r²SCAN gives rhombohedral CsNa2GaF6 (space group R3, rhombohedral) a theoretical minimum direct energy gap of 6.82 eV.